1. BC* on Ru(10-15): r²SCAN+rVV10//rev-vdW-DF2 (remark: the same calculation in rev-vdW-DF2 missed its lab check) formation energy relative to BH<sub>3</sub>(g), CH<sub>4</sub>(g) and H<sub>2</sub>(g) -0.75 eV
2. SiH<sub>2</sub>I* on Mo(321): optB88-vdW//rev-vdW-DF2 (remark: the same calculation in rev-vdW-DF2 missed its lab check; some starts fell apart, so it may be short-lived) formation energy relative to SiH<sub>4</sub>(g), HI(g) and H<sub>2</sub>(g) -2.68 eV